Simulation summary

Si3CS8 in C2, no. 5 by HSE06 → calculated direct band gap 3.499 eV, hole effective mass (harmonic mean over directions) 1.297 m₀